Within r²SCAN, V16Se15S [Fmm2] is found to have a cell volume per atom of 18.3 A^3/atom. Within r²SCAN, Mo2Si [No. 140] is found to have a net magnetization of 0.00 μB per atom. Ag2GaAlTe4 [I-4] was studied in r²SCAN+rVV10, where its bulk modulus B equals 50 GPa. Ni15VGe4 [No. 123] was studied in r²SCAN, where its ΔEf equals -0.24 eV/atom. SnAlCuS4 [No. 91] was studied in r²SCAN+rVV10, where its net magnetization equals 0.00 μB per atom. ScCd16Bi7Sb8O48 [No. 146] was studied in r²SCANh, where its calculated electronic band gap equals 3.30 eV. Within r²SCAN, Bi2Ge2O7 [No. 12] is found to have an energy of the next band above the CBM at the same k-point, relative to the CBM of 1.95 eV, a minimum VB1–VB2 splitting over states near the VBM of 1.06 eV, a smallest principal effective mass of holes of 0.89 m₀, a highest hole effective mass in any crystal direction of 5.29 m₀, a splitting between the spin-up and spin-down valence band maxima of 0.00 eV and a splitting between the top two valence bands at the VBM of 1.28 eV. Within r²SCAN, Zr8C3N4 [No. 166] is found to have a calculated electronic band gap of 0.00 eV. Hf5Si3(10-10) [No. 193] was studied in r²SCAN, where its surface energy equals 2.34 J/m2. Within the study of a defect in HSE06 (with r²SCAN+rVV10's lattice and size correction), the point defect Si_In in InSiTe3 [No. 162] is found to have a donor level below the CBM (HSE06) of 0.44 eV, a defect acceptor ionization energy EA − EV calculated with HSE06 of 0.69 eV and a deepest defect level from the nearest band edge (HSE06) of 0.44 eV. calcite-type gallium borate was studied in PBEsol, where its crystal density equals 4.96 g/cc and its formation energy ΔEcp relative to the most competing phases equals -6 meV/atom. Within r²SCAN, Cu13Ge2(20-1) [No. 12] is found to have a surface energy of 1.44 J/m2. Within r²SCAN, HfMgN2 [No. 166] is found to have a crystal density of 8.54 g/cc, a formation energy ΔEcp relative to the most competing phases of 13 meV/atom and a cohesive energy of the solid of 6.08 eV/atom. Within r²SCAN+rVV10, GaZn2LiS4(101) [No. 121] is found to have a surface energy of 0.76 J/m2. BeZn3Te4 [No. 121] was studied in r²SCAN, where its net magnetization equals 0.00 μB per atom. Pb2CoLa6(131) [No. 38] was studied in r²SCAN, where its surface energy equals 0.74 J/m2. Within r²SCAN, Tb3WO6(BO3) [P63] is found to have a ΔEf of -3.35 eV/atom. Within r²SCAN, Au3NaGe [No. 205] is found to have a ΔEf of -0.25 eV/atom. Within the study of doping limits (r²SCAN+rVV10, against HSE06's band edges), CuAu-ordered In0.5Ga0.5Sb is found to have an n-type doping limit below the CBM of -0.55 eV, a p-type Fermi level limit above Ev of -0.73 eV and a lower of the n-type and p-type doping limits of -0.73 eV. Within r²SCAN, cadmium gallate spinel(331) (remark: may be polar) is found to have a surface energy of 1.41 J/m2. SnPb3Te4(110) [No. 123] was studied in the study of adsorption in HSE06+D4 (starting from r²SCAN+rVV10's structures) (remark: at this coverage), where its HSE06-D4 Ead of H equals 1.00 eV. Within G0W0 with spin-orbit coupling, Mg2HgTe3 [Cc] is found to have a calculated electronic band gap of 2.21 eV. Within RPBE, IrCa2Si(0001) [No. 160] (remark: on (0001), nearest to Ca) is found to have a RPBE energy barrier for H2O dissociation from the molecularly adsorbed state of 0.24 eV and a transition-state energy ETS for dissociative adsorption of H2O with the RPBE functional of -0.28 eV. A neutral O vacancy in Pb6(BAs4O16)(AsO4) [P-4] was studied in r²SCAN, where its net moment change per monovacancy (ΔM_vac) equals 0.00 μ_B.